Calculated properties

[HSE06 on r2SCAN geometries] low-density a-InGaZnO4 model with ρ = 4.75 g·cm⁻³, In atom (bonded to 5 O at 2.06 to 2.30 Å), melt-quench model no. 6, without defects (remark: such values missed their lab check, which had only other elements; a learned potential made the glass): QCC C_Q for In-115 = -159 MHz
[r²SCAN] a-InGaZnO (In:Ga:Zn = 2:1:1), In atom (bonded to 6 O; 3.39 Å from the defect) at interstitial H (charge -1; as H on metal; nearest metals In at 1.8 Å, In at 1.9 Å, Ga at 2.8 Å, In at 3.4 Å and Ga at 3.5 Å) (remark: such values missed their lab check, which had only other elements; a learned potential made the glass; usually not the lowest form at this charge): QCC C_Q for In-115 = 220 MHz, electric field gradient asymmetry parameter = 0.58